DFT results

Formula  System  Functional  Result
gaseous MnO3  name: manganese trioxide  ωB97X-D3(BJ)  central atom–ligand distance d(Mn–O) 1.554 angstrom; angle O-Mn-O 120 degrees
gaseous MnOBr⁺  sextet, rearranged, cation of: bromooxomanganese  ωB97X-D3(BJ)  Mn–O interatomic distance 1.831 angstrom; Mn–Br interatomic distance 2.533 angstrom; θ_Br-Mn-O 46 degrees
gaseous Mn(thd)2  thd: 2,2,6,6-tetramethyl-3,5-heptanedionato  PBE0-D3(BJ)  Mn-O internuclear separation (center-ligand) 2.015 angstrom; IAO atomic charge at the Mn center 1.41 e; central-atom Mn charge from Bader charge analysis 1.54 e